DFT results

Compound	Space group	Theory	Energy of formation [eV/atom]
BaSrGe4As4	P2/m	vdW-DF3-opt1	-0.5
Be$_{3}$Hg$_{3}$S$_{4}$Se$_{2}$	P3m1, No. 156	PBEsol	-0.4
cesium gold titanium sulfide (Cs$_{2}$Au$_{2}$TiS$_{4}$)	C222, No. 21	PBEsol	-1.0
BaMgAu$_{2}$Al$_{2}$ intermetallic	P$\bar{3}$m1, No. 164	PBEsol	-0.6